First-principles data

Re₂Hg₃O₈S₂ (Cmce, no. 64) by HSE06 -> energy of formation -1.13 eV per atom
VSnCsSe₄ (P2₁, no. 4) by GGA-PBE -> volume 34.9 Å³ per atom
Ni2O3 (R-3c) by r2SCAN+U -> energy of formation -0.61 eV per atom [experiment: Ni2O3 (phase not stated): formation enthalpy -489.5 kJ/mol]
Mn₄Sr₄O₁₁ (Amm2, no. 38) by r²SCAN -> energy of formation -2.62 eV per atom
Co₃TeSe₂ (Pmmn, no. 59), no spin by r²SCAN -> volume 19.5 Å³ per atom
WVGaO₇ (Pm, no. 6) by GGA-PBE -> density 2.22 g/cm³, energy above competing phases 69 meV/atom, cohesive energy 5.91 eV/atom
PbPt₂Pd₅ (P4/mmm, no. 123) by GGA-PBE -> net moment 0.00 μB per atom
KIF4 (P4/mmm) by PBE0 -> calculated band gap 4.58 eV